Calculated properties

Compound  Symmetry  Functional  Result
Ti3Pt2C2  P2/m  r²SCAN  density 10.50 g/cm³; energy above competing phases 140 meV/atom; cohesive energy 6.65 eV/atom; states at Fermi level 0.40 per eV per atom
GdLuO3  R-3  r²SCAN  density 8.71 g/cm³; energy above competing phases 49 meV/atom; cohesive energy 7.09 eV/atom